With DFT-r2SCAN, we obtain for O interstitial near the amorphous SiO₂/amorphous InGaZnO₄ interface (2.9 Å into the amorphous InGaZnO4 from interface 2, bonded to 2 O + 1 Zn at charge +2, bonded to 1 In + 1 Si + 2 Zn at charge -2) (remark: one site in one model; includes a wider rearrangement of the stack; not converged with the cell's size; an unsure charge correction; its depth differs with its charge; the same calculation in HSE06 missed its lab check) a Hubbard U of the defect level, U_eff, with q = -1 as the middle charge state of -0.44 eV.
Calculations on the band of the Ge-B stretch of BH2 bonded to two Ge (mixed with the skeletal bend at GeH bonded to B, Ge and two Si; the higher in wavenumber of 2 such; one mode per cell) at the reacting site after the step BH3(g) + H* → BH2* + H2(g) (at a surface Ge atom next to Ge) on H-covered Si(001)-2×1 (2.4 nm² cell) with rev-vdW-DF2 (remark: the product may have lower forms) yield a harmonic vibrational wavenumber ν̃ of 578 1/cm.
Calculations on the aqueous half-reaction [VOF2(HF)(H2O)2]⁺ + e⁻ ⇌ [VF3(OH)(H2O)2] with r²SCAN-D4/SMD//B3LYP-D4 with no outer waters and a literature proton hydration energy (remark: the same calculation in ωB97M-V/SMD missed its lab check; the method's mean absolute error on like measurements is 0.26 V) yield a standard electrode potential vs SHE of 1.46 V.
Calculations on an O atom (bonded to 3 Ga at 1.82 to 2.08 Å) in amorphous indium-gallium oxide (1:5 In:Ga) (sample 2, generated by quenching, no defect introduced) with DFT-r2SCAN (remark: such values missed their lab check; a learned potential made the glass) yield a ¹⁷O quadrupolar coupling constant C_Q of -4.46 MHz and a quadrupolar asymmetry of 0.40.
With optB88-vdW//r²SCAN+rVV10, we obtain for the reaction Ru(dmbd)(CO)3 → Ru(dmbd)(CO)2* + CO (Ru(dmbd)(CO)3 = tricarbonyl(2,3-dimethylbutadiene)ruthenium) at a full inhibitor layer of acetic acid (bound by AcOH + NH2* → C2H3O2* + NH3; 4.3 per nm²), less one molecule per cell, on amorphous Si₃N₄ surface with 4.3 NH₂ nm⁻² and 4.3 NH nm⁻² (1.16 nm² surface unit cell) (remark: not checked against measurements; its edge-sharing tetrahedra may be unusually reactive; one patch of a glass that a learned potential made; the separated products may be too high; the slab has a lower form) a reaction energy from the separated reactants to the separated products of 0.42 eV.
Calculations on aqueous Ge(OH)3-OH (before any attack on the bond shown by the dash) with ωB97M-V/SMD//B3LYP-D4 yield a WBI(Ge–O_leaving) of 0.78, a partial charge on the central Ge from IAO population analysis of 1.80 e, an intrinsic atomic orbital (IAO) charge of the departing oxygen of -0.87 e, a HOMO energy of -11.520 eV and an energy of the lowest unoccupied molecular orbital (which may be diffuse) of 0.446 eV.
With optB88-vdW//r²SCAN+rVV10, we obtain for an inhibitor layer of bis(dimethylamino)dimethylsilane (bound by SiMe2(NMe2)2 + H* → SiC4H12N* + C2H7N) on amorphous Al2O3 with 7.2 OH per nm² (1.11 nm² cell) (remark: r2SCAN+rVV10 missed its lab check on layers' densities and losses; one patch of a glass that a learned potential made; the full layer is bonded otherwise than a lone molecule; the slab has a lower form) a ΔE_rxn per added molecule, 0.9 → 1.8 nm⁻² of -1.44 eV and a ΔE_rxn per added molecule, 1.8 → 2.7 nm⁻² of -0.59 eV.
Calculations on the initial uptake of bis(ethylcyclopentadienyl)ruthenium after the inhibitor trimethoxy(propyl)silane (100 Pa; a layer with a one-molecule gap in each cell wherever it stays) on bare TiN(100) versus amorphous Si3N4 with 4.3 NH2 and 4.3 NH per nm² (precursor at 10 Pa) with transition-state theory on r²SCAN+rVV10 (no better than guessing on published processes) (remark: this method missed its lab check on sticking probabilities; first steps on ideal surfaces, not a film's selectivity; one patch of a glass that a learned potential made; the limits are for a further step that takes 1 s or no time; the slab has a lower form; this approach missed its lab check on selectivity) yield a lower-bound estimate of the decadic logarithm of the uptake-rate ratio of TiN(100) to Si₃N₄ at 250 °C of 13.5, a lower-bound estimate of the decadic logarithm of the uptake-rate ratio of TiN(100) to Si₃N₄ at 350 °C of 11.4, an upper limit of log10 of the uptake rate on TiN(100) over that on Si₃N₄ at 250 °C of 17.7 and an upper limit of log10 of the uptake rate on TiN(100) over that on Si₃N₄ at 350 °C of 15.0.
With harmonic transition-state theory on RPBE//rev-vdW-DF2, we obtain for the reaction Ta(CH3O)3(NH2)* → Ta(CH3O)3* + NH2* on N-terminated ε-TaN(10-11) a decadic logarithm of the forward rate coefficient in s⁻¹ at 200 °C of 7.1, a decadic logarithm of the forward rate coefficient in s⁻¹ at 300 °C of 8.5, a decadic logarithm of the forward rate coefficient in s⁻¹ at 400 °C of 9.5 and a log10 of the reverse reaction rate per site in s⁻¹ at unit coverages and 300 °C of 5.0.
Calculations on Al₀.₆₇Sc₀.₃₃N (wurtzite), B content 8.33% of cation sites (zero external stress, random alloy modelled by one Al₂₈Sc₁₆B₄N₄₈ SQS) with DFT-PBEsol (remark: the same calculation in r2SCAN+rVV10 missed its lab check) yield an ε∞,⊥ of 5.59 and an ε∞ parallel to c of 5.90.
With DFT-r2SCAN, we obtain for the SnS-type phase of monolayer SnS (with +1% strain applied biaxially, polarization flipped uniformly at constant lattice parameters) (remark: not checked against measurements) a switching energy barrier of 182.59 meV per 4-atom cell.
In experiments on LaMg3 (Fm-3m), a = 7.509 Å (BiF3 type). With DFT-r2SCAN, we obtain for LaMg3 [Fm-3m] a lattice constant a of 7.502 Å.
With r²SCAN with spin–orbit coupling + Boltzmann transport with a constant relaxation time, we obtain for W₃NiB₃ [Cmcm] (crystal structure from r²SCAN, cell edges a, b, c in order of increasing length) (remark: the same calculation in r2SCAN missed its lab check on Hall coefficients for a constant mean free path) a weak-field ordinary Hall coefficient at 295 K with the magnetic field along the a axis of -3.57 ×10⁻¹⁰ m³/C, an initial slope dρ_H/dB of the ordinary Hall resistivity for B ∥ b at 295 K (negative if electron-like) of -1.33 ×10⁻¹⁰ m³/C, a normal Hall coefficient at 295 K in a weak magnetic field parallel to c (negative for n-type conduction) of -4.45 ×10⁻¹⁰ m³/C and an ordinary ⟨RH⟩ (295 K, B → 0, orientation average) of -3.12 ×10⁻¹⁰ m³/C.
With r²SCAN+rVV10, we obtain for Ca/Zr co-substituted wurtzite AlN with cation-site fractions of 12.5% Ca and 12.5% Zr (zero external stress, random alloy modelled by one Al₃₆Ca₆Zr₆N₄₈ SQS) a volume per cation site of 23.41 Å3, an axial ratio of 1.556 and a mean u parameter of 0.3901.
With DFT-HSE06, we obtain for O vacancy near the amorphous Al₂O₃/amorphous InGaZnO₄ interface (at a depth of 2.4 Å in amorphous InGaZnO₄ from interface 1, with 2 Ga and 1 Zn nearest neighbors, EF = E_VBM of a-InGaZnO₄, relative to molecular O₂) (remark: one site in one model; a nearby site is lower; a lower state of another sort isn't counted; not converged with the cell's size; a lower structure may be missing; not checked against measurements) a defect formation energy in charge state +2 of -1.43 eV.
Calculations on an O atom (neighbours In at 2.07 Å (which has 4 O), In at 2.11 Å (4 O), In at 2.29 Å (6 O); 3.65 Å from the defect) at an O vacancy (charge +1; the missing O was bonded to 1 In, 2 Ga and 1 Zn; nearest metals In at 2.0 Å, Ga at 2.0 Å, Zn at 2.5 Å, Ga at 2.5 Å and Ga at 3.5 Å) in a-In–Ga–Zn–O with cation ratio In:Ga:Zn = 3:2:1 with DFT-r2SCAN (remark: a learned potential made the glass; this form is never the stable one in HSE06) yield a s contribution to the local spin moment in the PAW sphere of 0.003 electrons and an α minus β p-electron population in the atom's PAW sphere of 0.078 electrons.
With CCSD(T)//ωB97X-D3(BJ), we obtain for electron-impact ion-pair formation from gas-phase B(SiH₃) giving B⁺ + SiH₃⁻ (remark: not checked against measurements; a structure keeps a stray imaginary mode) a 0 K thermochemical threshold energy of 9.38 eV.
With HSE06 on r²SCAN geometries, we obtain for an O atom (neighbours In at 2.08 Å (which has 6 O), In at 2.17 Å (5 O), In at 2.18 Å (4 O); 2.82 Å from the defect) at an O vacancy (charge 0; the missing O was bonded to 3 In; nearest metals In at 1.9 Å, In at 1.9 Å, In at 2.0 Å, Ga at 3.5 Å and In at 3.8 Å) in a-In–Ga–Zn–O with cation ratio In:Ga:Zn = 3:1:1 (remark: such values missed their lab check; a learned potential made the glass) a ¹⁷O quadrupolar coupling constant C_Q of 5.47 MHz and a quadrupolar asymmetry of 0.63.
With RPBE, we obtain for an isolated gold adatom at an A step on Au(111) (remark: the same calculation in r2SCAN+rVV10 missed its lab check on metal adatoms) an energy change on adsorbing a free atom at the step's foot (negative if bound) of -2.364 eV.
Calculations on one added water molecule (whole or as two hydroxyls) in amorphous In-Ga-Zn oxide (In:Ga:Zn = 1:3:6) (mean over sites beside voids) with HISS (remark: a learned potential made the glass; not checked against measurements, and a related check on crystals missed) yield a reaction energy for dissociation of the molecule into two hydroxyls of -0.51 eV.
Calculations on adsorbed AlF₂ on Mo(110) with optB88-vdW//rev-vdW-DF2 (remark: the same calculation in rev-vdW-DF2 missed its lab check) yield a formation energy with Al(s), HF(g) and H₂(g) as reference states of -4.21 eV.
Calculations on the complex of AlHF₂ with AlH₂F formed when AlF₃ and AlH₃ exchange ligands in the gas phase (in the singlet electronic state) with r²SCAN-D4//ωB97X-D3(BJ) (remark: not checked against measurements) yield a H − H(separated reactants) at 298 K of -213.7 kJ mol⁻¹.
With scalar-relativistic r²SCAN, we obtain for an isolated neutral Ga–W atom pair (lowest state found, a positive value means W is the positive end of the dipole) a dipole moment with the atoms 2.4 Å apart of 0.77 D.
Calculations on an unsupported (110) film with a thickness of 2.99 nm, made of CoAl [Pm3̄m] (15 monolayers) with DFT-PBEsol yield a density of states at the Fermi level of 0.374 states/(eV atom).
With transition-state theory with Eckart tunneling on PBE0-D3(BJ)//ωB97X-D3(BJ), we obtain for the gas-phase ligand exchange SiH3N(CH3)2 + AlCl3 → SiH2ClN(CH3)2 + AlHCl2 (remark: not checked against measurements; the pair may be trapped as a complex) a log10 k_HPL at 100 °C (k in cm³/molecule/s) of -16.8, a log10 k_HPL at 200 °C (k in cm³/molecule/s) of -16.5, a log10 k_HPL at 300 °C (k in cm³/molecule/s) of -16.3 and a log10 k_HPL at 400 °C (k in cm³/molecule/s) of -16.1.
With DFT-r2SCAN, we obtain for a Ga atom (bonded to 4 O; 3.62 Å from the defect) at interstitial H (charge +1; as a hydroxyl; nearest metals Ga at 2.5 Å, Ga at 2.6 Å, In at 2.9 Å, In at 3.3 Å and Zn at 3.5 Å) in amorphous In-Ga-Zn oxide (In:Ga:Zn = 1:3:2) (remark: such values missed their lab check; a learned potential made the glass) a ⁷¹Ga C_Q of -14.8 MHz and a quadrupolar asymmetry of 0.50.
Calculations on the fragmentation of gaseous C₂F₅CH₂OH into C₂F₅ and CH₂OH⁻ upon electron capture (parent molecule: 2,2,3,3,3-pentafluoro-1-propanol) with PBE0-D3(BJ)//ωB97X-D3(BJ) (remark: not checked against measurements) yield a 0 K thermochemical threshold energy of 4.12 eV.
With PBEsol + Kubo-Greenwood, we obtain for randomly distributed substitutional Ti on Si sites in TiSi [Pnma] (6.2 defects per 100 lattice sites, i.e. 12% of the Si sublattice, static lattice, directionally averaged) (remark: not checked against measurements; may be somewhat high, as the method gives the perfect crystal a resistivity too; the host has few or slow carriers, so it may be off severalfold; run without spin, though such a defect may be magnetic) a residual electrical resistivity of 169 micro-ohm cm and a residual electrical resistivity normalized by defect concentration of 27 μΩ cm per % of sites.
With HSE06-D3(BJ)//r²SCAN+rVV10, we obtain for the reaction Ge2H6(g) → GeH3* + GeH3* (dissociative adsorption) at the two atoms of one dimer (bare Si and bare Si) on Si(001)-(2×1) with H on the surrounding sites and one subsurface Ga atom right under the reaction site (surface cell area 2.36 nm²) (remark: r2SCAN+rVV10 missed its lab check on barriers; other bonds change too; the product isn't quite the equation's) an energy barrier of the reverse step of 0.84 eV.
Calculations on an interstitial Al atom in fluorinated silicate glass (SiOF) containing 7% F (defect charge +2, EF at mid-gap, mean over cells (lowest-energy site in each)) with r²SCAN+rVV10 on r²SCAN geometries (remark: not checked against measurements; the glass is a bond-switching model) yield a solution energy relative to bulk Al of 2.97 eV and a solution energy relative to a free aluminum atom of -0.77 eV.
With DD-r²SCAN, we obtain for substitutional W on the Hf site (W_Hf) in HfO₂ [Pca2₁] (lowest formation energy configuration for each q) (remark: not checked against measurements) a min eig(Pij), elastic dipole tensor, q = +2, EF − E_VBM = 0 (positive for expansion) of -11.7 eV, an intermediate principal component of the defect elastic dipole in charge state +2, Fermi energy at the valence-band maximum, positive for a defect that expands the host of -8.2 eV and a maximum eigenvalue of the elastic dipole tensor Pij for q = +2 and EF = E_VBM (positive = expansive) of -0.4 eV.
With harmonic transition-state theory on optB88-vdW//rev-vdW-DF2, we obtain for the elementary step CH₃* → CH₂* + H* at the N/Ti-terminated (100) surface of TiN (remark: the same calculation in rev-vdW-DF2 missed its lab check on barriers; a much lower path may exist) a decadic logarithm of the forward rate coefficient in s⁻¹ at 200 °C of -10.3, a decadic logarithm of the forward rate coefficient in s⁻¹ at 300 °C of -6.4, a decadic logarithm of the forward rate coefficient in s⁻¹ at 400 °C of -3.7 and a log10 of the reverse reaction rate per site in s⁻¹ at unit coverages and 300 °C of 7.5.